Computed values

Crystal & Symmetry & Case & Functional & Remark & Result \\
\hline
LaYGa2O6 & R32 & - & WC & doubtful & directional harmonic mean hole mass ⟨1/m$_h$*⟩⁻¹ 1.165 m_e \\
cubic TaMoNiAl & F$\bar{4}$3m, cubic & - & HSE06 & - & Hill shear modulus 95.41 GPa; VRH-averaged elastic modulus E 247.1 GPa; C$_{11}$ 335.8 GPa; C$_{12}$ 133.1 GPa; C$_{44}$ 91.63 GPa; Poisson's ratio from the Hill-averaged bulk and shear moduli 0.295 \\
monoclinic niobium oxytriiodide & C2, monoclinic & vanadium at the Nb position, 1/6 substitution & SCAN+rVV10 & doubtful: it includes the strain energy of another functional's geometry & energy of substitution 1.15 eV \\
2H-niobium diselenide & - & - & r²SCAN+D3(BJ) & doubtful: the cells may differ in a second way, such as a distortion that only some of them made, so their differences needn't come from the stated change & density of electronic states g(E) within roughly 0.4 eV on either side of the Fermi level 0.710 states/eV per atom \\
monoclinic ordered Cd$_{0.625}$Hg$_{0.375}$Se$_{0.5}$Te$_{0.5}$ & Pm, monoclinic & Zn$_\text{Hg}$ (site 1 of 3), 1/6 substitution & r²SCAN+SOC & doubtful: it includes the strain energy of another functional's geometry & energy of substitution -0.80 eV \\
monoclinic ordered Hf$_{0.75}$Ti$_{0.25}$S$_{0.5}$Se$_{1.5}$ & C2/m, monoclinic & two-dimensional crystal, N = 2 layers & r2SCAN & - & EA 5.39 eV \\
tetragonal Fe$_2$PtAl$_3$ & P4/mmm, tetragonal & neutral V$_\text{Fe}$, 24-atom simulation cell & MN15-L & - & density of electronic states g(E) within roughly 0.4 eV on either side of the Fermi level 0.639 states/eV per atom; spin polarization near the Fermi level -51.82 %; total magnetic moment per cell 13.79 μ_B; max. atomic spin moment m$_s$ 2.452 μ_B \\
triclinic ordered PbCd$_3$Se$_{2.5}$Te$_{1.5}$ & P1, triclinic & neutral V$_\text{Te}$ (site 3 of 3), 32-atom simulation cell & HSE06 & - & calculated largest gap near E$_F$ 1.608 eV; calculated gap between the highest occupied and lowest unoccupied levels 1.608 eV \\
cubic plutonium dihydride & Fm$\bar{3}$m, cubic & Zr$_\text{Pu}$, 1/8 substitution & r2SCAN & not the ground state & density of electronic states g(E) within roughly 0.4 eV on either side of the Fermi level 0.803 states/eV per atom; spin polarization near the Fermi level 82.53 %; total magnetic moment per cell 38.26 μ_B; max. atomic spin moment m$_s$ 5.355 μ_B \\
monoclinic CsZnAs & C2/m, monoclinic & (010) surface plane, 10.4 Å thick & HSE06 & - & E$_{vac}$ − E$_{VBM}$ 3.65 eV \\
MgYPdAu & - & (110) film, about 12 Å thick & vdW-DF3-opt2 & - & density of electronic states g(E) within roughly 0.2 eV on either side of the Fermi level 0.616 states/eV per atom \\
CdHg6ZnSe8 & P-42m & neutral Hg vacancy (site 3 of 3), 32-atom cell, from the pure elements & HSE06 & doubtful: it includes the strain energy of another functional's geometry & E$_{form}$ 2.94 eV \\
hexagonal Cu$_3$Al & P6$_3$/mmc, hexagonal & (0001) surface plane, 8.4 Å thick & PBEsol & doubtful & density of electronic states g(E) within roughly 0.2 eV on either side of the Fermi level 0.391 states/eV per atom \\
rhombohedral Cd$_4$HgZnTe$_6$ & R3, rhombohedral & Bi$_\text{Te}$ (next to 4 Cd), 1/12 substitution & HSE06 & doubtful: a missing or small moment may come from starting with too little spin, or none & calculated largest gap near E$_F$ 0.720 eV; total magnetic moment per cell 0.000 μ_B; max. atomic spin moment m$_s$ 0.000 μ_B \\
MgSc3Ir2 & P4/mmm & Ca substituting for Mg, 1 in 4 & LDA & doubtful: it includes the strain energy of another functional's geometry & energy of substitution 0.74 eV \\
monoclinic Ga$_7$P$_4$Sb$_3$ & Cm, monoclinic & - & r2SCAN & - & a-axis lattice constant 7.038 Å; b lattice parameter 4.063 Å; c-axis lattice parameter 23.41 Å \\